Calculated properties

Task: estimate the AM05 result for Sn2SeTe (Cm) (-0.75% uniaxial strain along [001]).
Answer: calculated energy gap 0.00 eV

Task: estimate the DFT-LDA result for Al2In2Sr (Imm2).
Answer: D(E) averaged from about 0.2 eV below to about 0.2 eV above E_F 0.248 states/eV per atom

Q: What does DFT-LDA give for a sheet of Ga2SSe (-0.5% biaxial strain in its plane)?
A: The E(ε) − E(0) is 0.610 meV atom⁻¹ and the mean in-plane 2D stress (positive = tensile) is -0.548 N/m.

Task: estimate the MACE-MPA-0 (machine-learned potential) result for B2In3PSb4 (R3m) (remark: without LO-TO splitting).
Answer: highest Γ-point phonon frequency 523 cm⁻¹

Q: What does PET-OMat-S (machine-learned potential) give for CrN4Nb2W (Amm2) (+2% biaxial strain in the (001) plane)?
A: The E(ε) − E(0) is 16.15 meV atom⁻¹ and the mean in-plane stress (negative in compression) is 12.22 GPa.

Q: What does HSEsol give for CoF4Li (P2_1/c) (spins alternating (001) planes)?
A: The magnetization M is 0.00 Bohr magnetons per atom.

Experimentally, Si (Fd-3m) has a band gap of 1.1 eV (diamond structure, 0 K).
Task: estimate the SCAN result for diamond cubic Si (Fd-3m).
Answer: calculated energy gap 0.82 eV

Q: What does WC give for Li2Cl3 (R-3c)?
A: The D(E) averaged from about 0.2 eV below to about 0.2 eV above E_F is 1.011 states/eV per atom.

Q: What does DFT-LDA give for Sn7ZnO8 (Pmm2) (-1.5% biaxial strain in the (001) plane)?
A: The electron band mass is 0.40 m_e.

Q: What does WC give for GeO4Si (Cmmm)?
A: The calculated energy gap is 2.65 eV.

Task: estimate the r2SCAN meta-GGA result for Ag3Cu3Sn2 (R-3m).
Answer: D(E) averaged from about 0.2 eV below to about 0.2 eV above E_F 0.231 states/eV per atom

Q: What does PET-OMAD-S+D3(BJ) (machine-learned potential) give for GaIn3Te4 (P3m1)?
A: The elastic stiffness c44 is 13.13 GPa.

Task: estimate the HSE06 hybrid DFT result for a sheet of S2V (-2.4% biaxial strain in its plane) (remark: doubtful).
Answer: largest atomic spin magnetic moment 0.916 Bohr magnetons

Task: estimate the optB88-vdW result for HfNTi (Cmmm) (-2% biaxial strain in the (100) plane).
Answer: volume per atom 13.6 Å3/atom

Q: What does DFT (PBEsol) give for FeMn (P4/mmm) (+2.4% uniaxial strain along [001]) (remark: doubtful)?
A: The D(E) averaged from about 0.2 eV below to about 0.2 eV above E_F is 1.487 states/eV per atom, the ⟨v_F⟩ is 3.268 10⁵ m/s, the E(ε) − E(0) is 5.202 meV atom⁻¹ and the applied uniaxial stress (σ > 0 for tension) is 6.898 GPa.

Task: estimate the rVV10 result for BiCa2NbO6 (Pmm2).
Answer: lowest ω_opt(Γ) (< 0 if imaginary) -135.2 cm⁻¹